Simulation summary

We ran r²SCAN on Fe$_{2}$BaOS$_{2}$ (space group Pmmn, no. 59) (300 K) and found that its frequency below which heat is carried in 100 nm grains (50%) is 60 cm-1 and its frequency below which heat is carried in 100 nm grains (90%) is 131 cm-1. We ran r²SCAN on Hg$_{2}$GeO$_{4}$ (space group Fddd, no. 70) and found that its theoretical least direct gap is 1.58 eV and its theoretical band gap with spin-orbit coupling is 1.56 eV.